Computed values

1. interstitial boron at the Σ = 5 (310)[001] symmetrical tilt grain boundary in fluorite-type CoSi2, one solute per 0.89 nm² of boundary area: PBEsol (remark: not checked against measurements) ground-state-site segregation energy from an interstitial site in bulk CoSi2 (negative if energetically favourable) -2.42 eV